DFT results

TlAg2CaF8 (space group P2/m, no. 10)
functional: DFT (r2SCAN)
thallium 6s occupation number per atom: 0.7
occupied Tl 6s band center relative to the Fermi level: -6.76 eV
thallium 6p occupation number per atom: 0.5
occupied Tl 6p band center relative to the Fermi level: -4.77 eV
silver 4d occupation number per atom: 9.6
occupied Ag 4d band center relative to the Fermi level: -1.70 eV

Ca5(HAsO4)2(AsO4)2·4H2O (space group C2/c)
functional: hybrid DFT (HSE06)
computed band-gap energy: 6.0 eV

Ba2MgAl2Sb4 (space group C2/m, no. 12)
functional: r²SCAN+rVV10
ratio of bulk modulus to shear modulus: 1.77
longitudinal sound velocity: 3.67 km s⁻¹
shear wave velocity: 2.08 km s⁻¹
mean sound velocity vm: 2.32 km s⁻¹
TD: 220 K
κL,min: 0.44 W/(m K)

La2CuCoO6 (space group P21/c, no. 14)
functional: r²SCAN+U shifted to the HSE06 gap
long-wavelength refractive index: 2.84
high-frequency dielectric constant: 8.08
n at 589 nm: 4.33
long-wavelength Δn: 0.107
double refraction for 589 nm light: 0.645
direct absorption edge (α = 1 μm⁻¹): 2.11 eV

ordered Zr0.5Ti0.5S2 (space group P-3m1, no. 164)
functional: hybrid DFT (HSE06)
computed minimum direct band gap: 1.28 eV
computed electronic band gap Eg with SOC included: 1.09 eV

Zr3Pd3Sb4 (space group I-43d, no. 220)
functional: DFT (r2SCAN)
mean atomic volume: 21 Å3/atom

YRhIn4Ga (space group P4/mmm)
functional: DFT (r2SCAN)
remark: metallic, and in good metals electrons carry most of the heat
ratio of bulk modulus to shear modulus: 1.94
longitudinal sound velocity: 4.16 km s⁻¹
shear wave velocity: 2.30 km s⁻¹
mean sound velocity vm: 2.56 km s⁻¹
TD: 273 K
κL,min: 0.62 W/(m K)

MgCo2In5 (space group P42/m)
functional: r²SCAN+SOC
m_orb(Co) for M ∥ c: 0.032 μ_B
mL(Co) with spins along the a direction: 0.042 μ_B

AgGaTeSe (space group Cc, no. 9)
functional: r²SCAN+rVV10 shifted to the HSE06 gap
computed onset–gap separation (E_onset − E_gap): 0.18 eV
direct absorption edge (α = 10 μm⁻¹): 2.44 eV
linear absorption coefficient (direct transitions, 589 nm): 5.6 per μm
ideal solar conversion efficiency of a 0.5 micron thick PV cell without phonon-assisted absorption: 28.5 %

La4YTe5 (space group I4/mmm)
functional: r²SCAN+rVV10
resistivity–mean free path product along the worst axis: 22.4 ×10⁻¹⁶ Ω m²

Co2MoGa (space group P4/mmm, no. 123)
functional: DFT (r2SCAN)
σ_abs/V for a small spherical nanoparticle in water at λ = 400–700 nm: 9.7 μm²/μm³
σ_abs/V for a small spherical nanoparticle in water at λ = 700–1350 nm: 4.5 μm²/μm³

CaTeF6 (space group Fm-3m, no. 225)
functional: DFT (r2SCAN)
formation energy: -2.9 eV atom⁻¹

Ca5Ge3H (space group I4/mcm)
functional: DFT (r2SCAN)
computed band-gap energy: 0.0 eV

MoFe4Ru (space group F-43m, no. 216)
functional: DFT (r2SCAN)
ε2^inter(3 eV): 20
ε2^inter(5 eV): 9.5

HfNbCoSi2 (space group C2/m)
functional: DFT (r2SCAN)
net magnetic moment μ: 0.0 Bohr magnetons per atom

Ca8NiAu2 (space group C2/m, no. 12)
functional: DFT (r2SCAN)
DOS(EF): 0.65 per eV per atom

NiPd2Sb4 (space group C2/m, no. 12)
functional: DFT (r2SCAN)
resistivity–mean free path product along the worst axis: 18.3 ×10⁻¹⁶ Ω m²

Sc5Zr5Bi6 (space group Amm2, no. 38)
functional: DFT (r2SCAN)
bismuth 6p occupation number per atom: 3.7
occupied Bi 6p band center relative to the Fermi level: -3.56 eV

CuAuAl4 (space group P4/mmm, no. 123)
functional: DFT (r2SCAN)
ε2^inter(3 eV): 26
ε2^inter(5 eV): 5.4

C18H20N2S2 (space group P-1, no. 2)
functional: r²SCAN+rVV10
magnitude of the S quadrupole coupling constant: 38.1 MHz
highest pure quadrupole resonance frequency of sulfur: 21.0 MHz

BaY(BO3)2 (space group R-3, no. 148)
functional: DFT (r2SCAN)
d ln M/d ln V: 0.09
bulk modulus: 71.0 GPa

AlAsO4 (space group P21, no. 4)
functional: r²SCAN+SOC
valence-band spin splitting: 0.00 meV
conduction-band spin splitting: 0.00 meV

C5H5N9 (space group P-1, no. 2)
functional: r²SCAN+rVV10
computed minimum direct band gap: 3.04 eV

Ca2ZnN2 (space group C2/m, no. 12)
functional: DFT (r2SCAN)
effective mass of electrons: 0.31 mₑ